Crystal & System & Functional & Remark & Result \\
\hline
an isolated pair of neutral K and Rb atoms & lowest electronic state found, spin-unrestricted & scalar-relativistic CCSD(T) & unlike r2SCAN's & difference between the numbers of majority- and minority-spin electrons at 0.4 Å 0.00; difference between the numbers of majority- and minority-spin electrons at 1.1 Å 2 \\
the gas-phase dissociative ionization e⁻ + SeCl(SMe) → Se(SMe)⁺ + Cl + 2 e⁻ & - & CCSD(T)//ωB97X-D3(BJ) & not checked against measurements; spin-contaminated & minimum energy thermochemically required for the reaction at 0 K 10.78 eV \\